First-principles data

When an O atom (bonded to 1 In, 1 Ga and 1 Zn; 3.31 Å from the defect) at an O vacancy holding one H (charge -1; as H on metal; the missing O was bonded to 2 In, 1 Ga and 1 Zn; nearest metals Zn at 1.8 Å, In at 1.8 Å, Ga at 1.9 Å, In at 2.7 Å and Ga at 3.3 Å) in amorphous InGaZnO4 generated with a cooling rate of 270 K/ps is calculated with LAK on r2SCAN geometries (remark: such values missed their lab check; a learned potential made the glass; it may ionize in a larger cell; metals trap two of the electrons, and in HSE06 such forms are almost never as stable as charge +1; includes a lasting rearrangement of the glass), the quadrupole coupling C_Q of ¹⁷O is 4.43 MHz.